We ran LAK on r2SCAN geometries on a Ga atom (bonded to 4 O; 3.40 Å from the defect) at interstitial H (charge -1; as H on metal; nearest metals Ga at 1.7 Å, Zn at 2.0 Å, Zn at 2.4 Å, Zn at 2.8 Å and Zn at 3.2 Å) in amorphous In-Ga-Zn oxide (In:Ga:Zn = 2:1:3) (remark: such values missed their lab check; a learned potential made the glass; usually not the lowest form at this charge) and found that its quadrupole coupling C_Q of ⁷¹Ga is -15.6 MHz. When the gas-phase electron-impact dissociative ionization ZrClBr2 + e⁻ → Br⁺ + ZrClBr + 2e⁻ is calculated with CCSD(T)//ωB97X-D3(BJ) (remark: not checked against measurements), the thermochemical threshold energy at 0 K is 16.26 eV. When an O atom (bonded to 2 In and 1 Zn; 2.95 Å from the defect) at an O vacancy (charge 0; the missing O was bonded to 1 In, 1 Ga and 2 Zn; nearest metals Ga at 1.6 Å, Zn at 1.8 Å, In at 2.2 Å, Zn at 2.6 Å and Ga at 3.5 Å) in amorphous InGaZnO4 of low density (5.53 g/cm³) is calculated with r2SCAN (remark: not checked against measurements; a learned potential made the glass; with the core hole its sign may differ), the initial-state O 1s binding-energy shift (relative to its element's mean in the defect-free film) is 0.21 eV and the initial-state O 1s binding-energy shift (relative to the same atom without the defect) is 0.13 eV. When a Ga atom (bonded to 4 O; 3.78 Å from the defect) at an O vacancy holding one H (charge -1; as H on metal; the missing O was bonded to 1 Ga and 2 Zn; nearest metals Ga at 1.5 Å, Zn at 1.7 Å, Zn at 1.8 Å, Zn at 2.7 Å and Ga at 3.3 Å) in amorphous In-Ga-Zn oxide (In:Ga:Zn = 1:3:6) is calculated with HSE06 on r2SCAN geometries (remark: such values missed their lab check; a learned potential made the glass; metals trap two of the electrons, and in HSE06 such forms are almost never as stable as charge +1), the quadrupole coupling C_Q of ⁷¹Ga is -8.1 MHz. We ran r2SCAN on P on Si's site next to interstitial O in α-quartz SiO2 (P3221) (charge +1) and found that its Bader charge of O (one atom 4.1 Å from the defect's centre) is -1.62 e. When NH2 on IrAl(110) with mixed Al/Ir termination (slab area 1.02 × 10⁻¹⁴ cm² per cell) is calculated with r2SCAN+rVV10//rev-vdW-DF2 (remark: not checked against measurements; lies above a mixture of thinner and denser layers in rev-vdW-DF2), the mean formation energy per adsorbate (9.8 per nm², against NH3(g) and H2(g)) is -0.28 eV. When acetic acid adsorbed on bare NiSi(010), in the setting Pnma, whose b is the shortest axis (molecular adsorption, coverage 0.89 nm⁻²) is calculated with vdW-DF2 (remark: not checked against measurements; the thin slab distorts; the surface is metastable, as it has a lower form; at best metastable, as a reacted form is lower in r2SCAN+rVV10), the adsorption energy (negative if bound) is -1.06 eV. We ran HSE06 ΔSCF on an O atom (bonded to 1 H at 0.97 Å, 2 Ga at 1.87 to 2.27 Å and 1 Zn at 2.17 Å; bonded to the added H; 5.0 Å into the amorphous InGaZnO4 from the interface) at interstitial H (charge +1; 5.0 Å into the amorphous InGaZnO4 from the interface) in a stack of a-SiO2-coated a-InGaZnO4 (model structure 2) (remark: atoms' shifts narrowly missed their lab check; one small model of the interface; includes a wider rearrangement of the stack) and found that its core-level O 1s binding-energy shift (relative to the same atom without the defect) is 1.74 eV. We ran rev-vdW-DF2 on Mo(110) with adsorbed CH3CH2CH3 (remark: this method missed its lab check) and found that its adsorption energy (negative if bound) is -0.37 eV and its formation energy (against CH4(g) and H2(g)) is 0.96 eV. We ran HSE06 on r2SCAN geometries on an In atom (bonded to 5 O at 2.07 to 2.32 Å) (the higher in coupling of 2 such) in amorphous In-Ga-O with In:Ga = 3:1 (pristine structure from quench run 4) (remark: such values missed their lab check, which had only other elements; a learned potential made the glass) and found that its quadrupole coupling C_Q of ¹¹⁵In is 410 MHz. When an O atom (bonded to 3 In and 1 Zn; 3.23 Å from the defect) at interstitial H (charge +1; as a hydroxyl; nearest metals Zn at 2.5 Å, Zn at 2.6 Å, In at 2.8 Å, Zn at 2.9 Å and Zn at 3.0 Å) in amorphous phase of In-Ga-Zn-O with 2:1:2 cation stoichiometry is calculated with LAK on r2SCAN geometries (remark: such values missed their lab check; a learned potential made the glass), the quadrupole coupling C_Q of ¹⁷O is -0.89 MHz. When 1L-MoS2 after S → Cl exchange of 8.6 S per nm² (periodic surface cell, 1.40 nm² in area) is calculated with RPBE//r2SCAN+rVV10 (remark: a rebuilt layer, which a real surface needn't reach), the shift of the vacuum level from the unmodified surface (against the potential deep in the slab) is -0.85 eV. When oxygen vacancy in 1:3:2 amorphous In-Ga-Zn oxide (In:Ga:Zn cation ratio) (structure 3, 168 atoms per cell) is calculated with HISS + transition-state theory with r2SCAN prefactors (remark: a learned potential made the glass; not checked against measurements), the activation energy of the defect's diffusivity (charge +2, 100 to 400 °C) is 1.35 eV and the log10 of the diffusivity's Arrhenius prefactor in cm²/s (charge +2, 100 to 400 °C) is -1.4. We ran r2SCAN-D4//ωB97X-D3(BJ) on the gas-phase ion-pair formation e⁻ + MoCl(CO) → MoCl⁻ + CO⁺ + e⁻ (remark: not checked against measurements; a ground state's spin is unsure) and found that its thermochemical threshold energy at 0 K is 14.33 eV. We ran ωB97M-V//ωB97X-D3(BJ) on the formation of the MoCl4⁺/S⁻ ion pair in electron collisions with free MoSCl4 molecules (remark: not checked against measurements; unsure, as CCSD(T) disagrees) and found that its thermochemical threshold energy at 0 K is 9.27 eV. When the reaction Ni(Me-amd)* → Ni* + Me-amd* on Si-terminated NiSi2(111) (Me-amd: N,N'-dimethylacetamidinate) is calculated with RPBE//rev-vdW-DF2 (remark: a much lower path may exist), the activation barrier from the adsorbed reactant is 1.29 eV. We ran RPBE//r2SCAN+rVV10 on the reaction O-H* + InMe3 → O-InMe2* + CH4 (first ligand exchange) on hydroxylated (0001) surface of wurtzite-type ZnO, bearing 5.6 bridging OH groups per square nanometre (slab model with a 1.08 nm² lateral cell) (remark: r2SCAN+rVV10 missed its lab check on barriers; the polar slab has an unscreened field) and found that its activation barrier (from the adsorbed state) is 0.61 eV, its transition-state energy (relative to the separated reactants) is 0.42 eV and its reverse barrier (from the adsorbed products) is 1.54 eV. When the B-C pair (interstitial B and interstitial C) in Cu (Fm-3m) (108-site supercell, 2.87 Å apart, sharing 2 host neighbours, B beside 6 Cu, C beside 6 Cu) is calculated with r2SCAN (remark: not checked against measurements; the lone B has another site of nearly the same energy), the binding energy (positive if they attract) is -0.216 eV. We ran r2SCAN on the Σ3 (110)/(114)[1-10] asymmetric tilt grain boundary in diamond-cubic C (remark: not checked against measurements; may depend on the cell's size) and found that its work of separation to the crystal's plain, relaxed faces is 9.40 J/m². We ran transition-state theory on r2SCAN+rVV10 on tricarbonyl(1,3-cyclohexadiene)ruthenium adsorbed on a full inhibitor layer of 3-hexyne (bound by hexyne → C6H9* + ½ H2; 3.2 per nm²), less one molecule per cell, on bare Ru(0001) (1.57 nm² cell) (remark: not checked against measurements; it binds more strongly between the inhibitors; with estimated vibrations) and found that its log10 of the rate constant of molecular desorption in s⁻¹ (150 °C) is 12.3. We ran one-shot HSE06 on r2SCAN+rVV10 orbitals and geometries on a freestanding (11-20)-oriented α-Al2O3 (corundum structure, R-3c) film 5 cation layers thick (pristine surface, indexed using lattice parameters 4.8, 4.8 and 13.0 Å) (remark: this method missed its lab check; the k-mesh can miss a band edge) and found that its ionisation energy (from the bulk band edge, mean of both faces) is 9.65 eV. When the reaction 1/2 [IrCl3]2(g) + 3/2 HCHO(g) → Ir(s) + 3/2 CO(g) + 3 HCl(g) is calculated with ωB97M-V with measured sublimation enthalpies (remark: this method missed its lab check), the reaction enthalpy at 298 K is -2.46 eV. We ran harmonic transition-state theory on rev-vdW-DF2 on the reaction CH2NH* → CH2* + NH* on Si-terminated C49-TiSi2(021) (axes a < c < b) (remark: this method missed its lab check on barriers; the surface itself rearranges) and found that its log10 of the forward rate constant in s⁻¹ (200 °C) is 5.9, its log10 of the forward rate constant in s⁻¹ (300 °C) is 7.3 and its log10 of the forward rate constant in s⁻¹ (400 °C) is 8.2. When the four-layer ABAB-stacked (hexagonal) inclusion on (111) in CSi (F-43m, no. 216) (two-interface total) is calculated with LDA on r2SCAN geometries, the step in an electron's potential energy across the fault (going towards the cation face) is 0.489 eV. When a surface Si atom (bonded to 3 Si, and to Cl of the adsorbate; 0.3 Å below the adsorbate-free surface's top heavy atom; one of 2 alike) beside reacted SOCl2 (split into OS (on Si) and 2 × Cl (on Si)) on pristine p(2×2)-reconstructed Si(100) with buckled dimers (adsorbed at a surface density of 0.85 × 10¹⁴ per cm²) is calculated with PBEsol ΔSCF on r2SCAN+rVV10 geometries (remark: its lab check passed, but had no case like this; other products may be lower), the core-level Si 2p3/2 binding energy (from the vacuum level of the adsorbate-free surface, calibrated to one measured line) is 105.04 eV and the core-level Si 2p3/2 binding-energy shift (relative to the substrate's own line) is 0.70 eV. When Hf0.5Zr0.5O2 (polar orthorhombic Pca2₁) doped with Zn on 3.12% of the cation sublattice and charge-balanced by vacancies on 1.56% of O sites ((001) film, 0% epitaxial strain, one Zr16Hf15ZnO63 SQS supercell) is calculated with r2SCAN+rVV10 (remark: not checked against measurements), the mean static permittivity (at fixed strain) is 23.0, the static permittivity normal to the film (at fixed strain) is 24.8, the mean optical permittivity is 4.86, the static permittivity along the long axis a (at fixed strain) is 19.9, the static permittivity along b (at fixed strain) is 24.4 and the static permittivity along the polar axis c (at fixed strain) is 24.8. We ran ωB97M-V//ωB97X-D3(BJ) on gaseous AlMe(Me-amd) (name: (N,N'-dimethylacetamidinato)(methyl)aluminium) and found that its Al 3p share of the orbital emptied by vertical ionization is 45 %, its Al 3s share of the orbital emptied by vertical ionization is 27 %, its C 2p share of the orbital emptied by vertical ionization is 11 %, its share of the orbital emptied by vertical ionization that lies outside the free atoms' occupied shells is 6 % and its root-mean-square radius of the orbital emptied by vertical ionization is 1.9 Å. We ran LDA on wurtzite-type ZnO with calcium substituted on 50% of the cation sites (zero pressure, single Zn24Ca24O48 SQS realization, uniform (no nucleation or domain walls) switching through the layered hexagonal structure) (remark: not checked against measurements) and found that its switching barrier is 19.8 meV per formula unit, its energy of the reversed state relative to the start, with the dopants left in place is 2.3 meV per formula unit and its spontaneous polarization (half the charge switched along c) is 36.0 μC/cm². We ran scalar-relativistic r2SCAN on the isolated neutral K–Tl diatomic system (lowest-energy spin-unrestricted solution found) and found that its expectation value of S² (0.3 Å apart) is 0.00, its expectation value of S² (0.35 Å apart) is 0.00, its expectation value of S² (0.4 Å apart) is 0.00, its expectation value of S² (0.45 Å apart) is 0.00, its expectation value of S² (0.5 Å apart) is 6.01 and its expectation value of S² (0.6 Å apart) is 6.00. We ran HISS on a N-site vacancy in wurtzite GaN (total spin moment of 1 μB in the +2 charge state and 0 μB in the +1 charge state) (remark: one charge is never the lowest (negative U); such barriers missed their lab check, and real ones can be far lower) and found that its classical capture barrier from the configuration-coordinate curves (electron capture at charge +2) is 1.33 eV, its Marcus capture barrier (electron capture at charge +2) is 1.27 eV, its classical capture barrier from the configuration-coordinate curves (hole capture at charge +1) is 0.00 eV and its Marcus capture barrier (hole capture at charge +1) is 0.00 eV. We ran rev-vdW-DF2 on atomic H adsorbed on bare CoSi2(111), ending in a Si-Co-Si trilayer (adsorbate surface density 0.91 × 10¹⁸ m⁻²) and found that its shortest bond from adsorbate H to surface Co is 1.61 Å. We ran LAK + Boltzmann transport with a constant mean free path on Sc2Ru12P7 (P-6) (r2SCAN structure) (remark: the same calculation in r2SCAN missed its lab check; so anisotropic that a polycrystal's value can lie far from the mean) and found that its apparent carrier density from the size of the mean Hall coefficient at 295 K is 0.946 ×10²² cm⁻³ and its Hall mobility at 295 K per nm of mean free path is 2.39 cm²/(V s).